Simulation summary

crystal; symmetry; theory; remark; ΔE_mix vs. Amm2 In2Ga2AsSb3 and Amm2 In2Al2AsSb3 [meV/atom]
In2AlGaAsSb3; Amm2, orthorhombic; PBE; doubtful: it includes the strain energy of another functional's geometry; 5.949